Calculated properties

At the PBEsol ΔSCF on HSE06 geometries level, a Si atom (bonded to 1 O at 1.68 Å and 3 Si at 2.33 to 2.58 Å; 1.4 Å from the defect's centre; 0.7 Å into the Si from the interface) at an O vacancy (charge 0; 0.3 Å into the Si from the interface) in a stack of SiO2/Si(001) stack (remark: atoms' shifts narrowly missed their lab check; one small model of the interface; the frozen core made Si's shifts 12% too large in test molecules) shows a Si 2p chemical shift relative to the same atom in the absence of the defect of -0.64 eV, a Si 2p ΔBE, initial-state part (with defect minus without, same atom) of -0.17 eV and a screening part of the defect-induced Si 2p core-level shift (same atom, with vs. without the defect) of -0.47 eV.
At the LAK on r²SCAN geometries level, InAs (F-43m) with Mg replacing 3.12% of the In atoms (5.6×10²⁰ cm⁻³) (ordered doping with neutral centers, lattice parameters constrained to undoped r2SCAN+rVV10 values, excluding spin-orbit coupling) (remark: not checked against measurements) shows a band velocity at the Fermi surface normalized to the undoped band's (corrected for the dopant array's band folding) of 0.97, a band-unfolding weight on the Fermi surface of 99 %, a Mg character of the band at the Fermi surface of 0.3 % and a wavefunction weight of the undoped band on the replaced atom at kF of 0.8 %.
At the rev-vdW-DF2 level, the surface reaction SiI2N(C(CH3)(NCH3))(CH3)(ads) → Me-amd(ads) + SiI2(ads) on CoSi2(111) (Si termination) (Me-amd: N,N'-dimethylacetamidinate) (remark: this method missed its lab check) shows an ETS − EIS, with the adsorbed reactant as initial state of 0.66 eV.
According to HSE, Ce replacing La in A-type lanthanum(III) oxide (remark: a further charge may be stable; not checked against measurements) has a most positive thermodynamically stable charge state of 1 e.